{"compound": "C₂H₁₂Cl₆N₆Sn", "space_group": "C2/c", "method": "r²SCAN+rVV10", "n(N 2p) per atom summed over filled states": 4.2, "occupied N 2p band center relative to the valence band maximum [eV]": -4.87, "n(H 1s) per atom summed over filled states": 0.5, "occupied H 1s band center relative to the valence band maximum [eV]": -7.11, "n(Cl 3p) per atom summed over filled states": 5.5, "occupied Cl 3p band center relative to the valence band maximum [eV]": -1.47}
{"compound": "Ga₄PtNi₃", "space_group": "R3", "method": "r2SCAN meta-GGA", "Vzz at the Ni nucleus [×10²¹ V/m²]": 0.67, "asymmetry parameter η of the Ni EFG tensor": 0.91, "magnitude of CQ(Ni) [MHz]": 2.63, "maximum nickel nuclear quadrupole resonance (NQR) frequency [MHz]": 1.48}
{"compound": "Cu₉Ni₄Sc₁₁", "space_group": "Cmmm", "method": "r2SCAN meta-GGA", "mean atomic volume [Å^3/atom]": 16}
{"compound": "C₁₂H₁₂MnN₁₀O₂", "space_group": "P2₁/c", "method": "r²SCAN+rVV10", "magnetic moment per atom [μB per atom]": 0.0}
{"compound": "BiPb₂Tl₃Se₆", "space_group": "C2/m", "method": "r²SCAN+rVV10", "interband contribution to ε2 at 3 eV": 20, "interband contribution to ε2 at 5 eV": 5.3}
{"compound": "Au₃Ba₂P", "space_group": "Pmm2", "method": "r2SCAN meta-GGA", "elastic constant C44 [GPa]": 22.9, "elastic constant C55 [GPa]": 18.1, "elastic constant C66 [GPa]": 23.1}
{"compound": "InCaSr₂O", "space_group": "P4/mmm", "method": "r²SCAN+rVV10", "intraband plasma frequency [eV]": 2.98, "rms band velocity at the Fermi level [×10⁵ m/s]": 4.58, "product of electrical resistivity ρ and carrier mean free path λ [×10⁻¹⁶ Ω m²]": 27.5, "minimum plasma frequency [eV]": 2.46, "largest principal plasma frequency [eV]": 3.80, "ρ × λ (best axis) [×10⁻¹⁶ Ω m²]": 15.9}
{"compound": "CrSiAsO", "space_group": "Pmc2₁", "method": "r2SCAN meta-GGA", "mean atomic volume [Å^3/atom]": 16}
{"compound": "ZnMgSrGe₂", "space_group": "I4̄m2", "method": "r2SCAN meta-GGA", "ΔEf [eV per atom]": -0.5}
{"compound": "AmSeS", "space_group": "P2₁/c", "method": "HSE06 hybrid DFT", "calculated electronic band gap [eV]": 0.0}
{"compound": "Nb2RuB2", "space_group": "P4/mnc", "method": "r2SCAN meta-GGA", "calculated electronic band gap [eV]": 0.0}
{"compound": "DyErAg2Te4", "space_group": "Cmm2", "method": "r²SCAN+rVV10", "remark": "4f levels left out", "calculated electronic band gap [eV]": 1.0}
{"compound": "Pd₂VNb", "space_group": "P4/mmm", "method": "r2SCAN meta-GGA", "remark": "metallic, and in good metals electrons carry most of the heat", "bulk modulus divided by modulus of rigidity": 2.20, "compressional wave velocity [km/s]": 5.43, "shear wave velocity [km/s]": 2.89, "average sound velocity [km/s]": 3.23, "characteristic Debye temperature Θ [K]": 387, "minimal lattice thermal conductivity (k_min) [W/(m·K)]": 1.0}
{"compound": "YMg2ZnSn2", "space_group": "Pmc21", "method": "r2SCAN meta-GGA", "Vzz at the Y nucleus [×10²¹ V/m²]": -2.69, "asymmetry parameter η of the Y EFG tensor": 0.92, "Vzz at the Zn nucleus [×10²¹ V/m²]": 2.19, "asymmetry parameter η of the Zn EFG tensor": 0.78, "magnitude of CQ(Zn) [MHz]": 6.45, "maximum zinc nuclear quadrupole resonance (NQR) frequency [MHz]": 1.77}
{"compound": "YSiO₂N", "space_group": "Cmcm", "method": "r2SCAN meta-GGA", "average Bader volume per Y atom [Å^3]": 12.8, "average Bader volume per Si atom [Å^3]": 2.9, "average Bader volume per O atom [Å^3]": 16.1, "average Bader volume per N atom [Å^3]": 16.6}
{"compound": "ZnAgLa₄", "space_group": "P4/mmm", "method": "r2SCAN meta-GGA", "n(La 5d) per atom summed over filled states": 2.4, "mean energy of the filled lanthanum 5d states measured from the Fermi level [eV]": -1.16, "n(La 4f) per atom summed over filled states": 0.1, "mean energy of the filled lanthanum 4f states measured from the Fermi level [eV]": -0.82, "n(Ag 4d) per atom summed over filled states": 9.7, "mean energy of the filled silver 4d states measured from the Fermi level [eV]": -4.97}
{"compound": "Hf2Cr4Zn3C3", "space_group": "C2/c", "method": "r2SCAN meta-GGA", "mean net atomic charge of Hf from Bader analysis [e]": 1.75, "mean net atomic charge of Cr from Bader analysis [e]": 0.89, "mean net atomic charge of Zn from Bader analysis [e]": -0.59, "mean net atomic charge of C from Bader analysis [e]": -1.76}
{"compound": "La2TeF4", "space_group": "R-3m", "method": "r2SCAN meta-GGA", "bulk modulus [GPa]": 91}
{"compound": "Ba2Fe2P2N", "space_group": "C2/m", "method": "HSE06 hybrid DFT", "calculated electronic band gap [eV]": 1.1}
{"compound": "Zn₃RuLa", "space_group": "P2₁/m", "method": "r2SCAN meta-GGA", "interband contribution to ε2 at 0.5 eV": 50, "interband contribution to ε2 at 0.75 eV": 32, "interband contribution to ε2 at 1 eV": 29, "interband contribution to ε2 at 1.25 eV": 28, "interband contribution to ε2 at 1.5 eV": 28, "interband contribution to ε2 at 2 eV": 21}
{"compound": "Co₂ZrSc", "space_group": "Fm3̄m", "method": "r2SCAN meta-GGA", "absorption cross section per unit volume of a small sphere in water from 400 to 700 nm [μm²/μm³]": 10, "absorption cross section per unit volume of a small sphere in water from 700 to 1350 nm [μm²/μm³]": 7.5}
{"compound": "KNa2ScBr6", "space_group": "R3", "method": "r²SCAN+rVV10", "shortest Sc–Br bond length [Å]": 2.66, "shortest Na–Br bond length [Å]": 2.86, "shortest K–Br bond length [Å]": 3.13}
{"compound": "Ga₄Ir₅Sr₂", "space_group": "Fmmm", "method": "r2SCAN meta-GGA", "remark": "metallic, and in good metals electrons carry most of the heat", "bulk modulus divided by modulus of rigidity": 2.33, "compressional wave velocity [km/s]": 4.22, "shear wave velocity [km/s]": 2.20, "average sound velocity [km/s]": 2.47, "characteristic Debye temperature Θ [K]": 275, "minimal lattice thermal conductivity (k_min) [W/(m·K)]": 0.67}
{"compound": "CoCeRbO₄", "space_group": "P2₁/m", "method": "r²SCAN+U", "hole effective mass along a [m₀]": 4.9, "m*h,b [m₀]": 23}